Calculated properties

a-InGaZnO4 obtained at a quenching rate of 270 K ps⁻¹, O atom (bonded to 1 In and 2 Ga; 3.57 Å from the defect) at interstitial H (charge -1; as a hydroxyl; nearest metals Ga at 2.5 Å, Zn at 2.6 Å, Ga at 2.6 Å, In at 2.8 Å and Ga at 3.0 Å) | DFT (r2SCAN) (remark: not checked against measurements; a learned potential made the glass; metals trap two of the electrons, and in HSE06 such forms are almost never as stable as charge +1; includes a lasting rearrangement of the glass; without the cell's charged background, about 0.2 eV higher per unit of positive charge; with the core hole its sign may differ) | initial-state ΔBE(O 1s) vs. the O mean in the defect-free film: 0.54 eV | initial-state chemical shift of the O 1s XPS binding energy from the same atom's defect-free value: 0.17 eV